| crystal | symmetry | method | result |
|---|---|---|---|
| TiCrAlC | P63mc | r2SCAN | log moment slope with log volume 3.90; hydrostatic bulk modulus 135 GPa |
| Cs2Pa2Se5 | Cmce | r2SCAN+rVV10 | electrons per atom (filled shells, Cs 5p) 6.0; band centre from the valence band top (filled shells, Cs 5p) -9.56 eV; electrons per atom (filled shells, Pa 6d) 2.5; electrons per atom (filled shells, Pa 5f) 1.7; band centre from the valence band top (filled shells, Pa 5f) -1.38 eV; electrons per atom (filled shells, Se 4p) 4.6 |
| ReBi₃O₈ | I2₁3 | r2SCAN shifted to the HSE06 gap | refractive index at long wavelengths 2.18; electronic permittivity 4.75; refractive index at 589 nm 2.25; Abbe number 22; onset of direct absorption at 1 per μm 3.94 eV; computed onset above band gap 0.08 eV |
| C14H13AgClN5O4 | P21/m | r2SCAN+rVV10 | energy above hull 510 meV/atom; cohesive energy 4.67 eV/atom; density 1.95 g/cm³ |
| GaAg₄Sc₅ | P4/mmm | r2SCAN | energy of formation -0.35 eV/atom |
| ZnGaAsS | R3m | r2SCAN | hole mass (in the ab plane) 0.29 m_e; hole mass (along c) 2.0 m_e |
| Au₂AgCu₅ | Pbam | r2SCAN | reflectance (450 nm) 53 %; reflectance (550 nm) 64 %; reflectance (633 nm) 72 %; reflectance (650 nm) 75 % |
| ThCu₂Cs₂Te₄ | C2/m | r2SCAN+rVV10 | nearest neighbours (Cu–Te) 2.62 Å; nearest neighbours (Th–Te) 3.10 Å; nearest neighbours (Cs–Te) 3.72 Å |